crystal & case & theory & remark & bond distance R(O–C) [angstrom] & height along the surface normal, measured from the adsorbate-free slab's topmost heavy atom [angstrom] \\
\hline
fluorinated m-HfO2(-111) at a coverage of 18.3 F atoms nm⁻² & O atom (bonded to C; one of 5 alike) of intact adsorbed W(CO)6, coverage 0.76 per nm² & r2SCAN+rVV10 & the surface is metastable, as it has a lower form; a bond of the surface opens & 1.14 & 4.4 \\